monoclinic AgBO2 (space group C2/c, monoclinic) was studied in MACE-MPA-0 (machine-learned potential), where its lowest zone-center optical phonon frequency (negative if imaginary) equals 76.54 cm^-1.
Within DFT (LDA), cubic ZrRhCuIn (space group F-43m, cubic) is found to have an electronic DOS in a window of about ±0.2 eV centered on the Fermi energy of 0.727 states/eV per atom and a mean Fermi velocity ⟨v_F⟩ of 3.510 10⁵ m/s.
the orthorhombic CaY2Se4 (110) surface (space group Imma, orthorhombic) (5.8 Å thick) was studied in MS1 (remark: doubtful: it includes the strain energy of another functional's geometry), where its E_surf equals 0.36 J/m².
tetragonal LaScRhSi2 (space group I-4m2, tetragonal) was studied in MACE-MPA-0 (machine-learned potential), where its heat of formation equals -0.93 eV/atom.
MgMn2SnO6 (space group R3) was studied in DFT-r2SCAN, where its highest spin magnetic moment among all atomic sites equals 4.092 Bohr magnetons.
Zn_Sn in cubic Rh3Sn (space group Pm-3m, cubic) (with 25% zinc) was studied in PBEsol+DMFT, where its highest long-lived on-site d-electron moment in the paramagnetic (PM) phase equals 0.112 Bohr magnetons and its largest instantaneous d-shell moment m_inst equals 1.232 Bohr magnetons.
rhombohedral NaLi5O6 (space group R32, rhombohedral) was studied in DFT-HSE06, where its electron effective mass m* equals 0.67 m0.
Within DFT-r2SCAN, P_O in monoclinic HfGeO4 (space group C2/c, monoclinic) (on 1 of 16 sublattice sites) (remark: doubtful) is found to have a substitution energy of 7.70 eV.
Neutral V_S (next to 2 Fe, 1 Rh and 1 S) in monoclinic FeRhS4 (space group P2_1/c, monoclinic) (relative to the pure elements, supercell of 24 atoms) was studied in DFT-HSE06 (remark: doubtful: it includes the strain energy of another functional's geometry), where its E_f equals 1.36 eV.
Cd_Pd (next to 6 Al and 7 Pd) in orthorhombic Pd5Al3 (space group Pbam, orthorhombic) (on 1 of 20 sublattice sites) was studied in DFT-r2SCAN, where its substitution energy equals 1.77 eV.
Within DFT-PBEsol, Au substituting for Co (site 2 of 2) in RuCo3Si8 (space group Fmmm) (1 in 6) is found to have an electronic DOS in a window of about ±0.4 eV centered on the Fermi energy of 0.355 states/eV per atom.
Within DFT-PBEsol, Te_S (next to 4 Cd) in tetragonal BeCd4S5 (space group I-4, tetragonal) (on 1 of 15 sublattice sites) is found to have a theoretical max. energy gap near E_F of 1.357 eV and a theoretical energy gap between occupied and unoccupied states of 1.357 eV.